Computed values

We ran HSE06 on In on Hf's site next to Lu on Hf's site in monoclinic HfO2 (P21/c) and found that its metastable transition level above valence band (-1/-2) is 0.85 eV and its metastable transition level below conduction band (-1/-2) is 4.83 eV.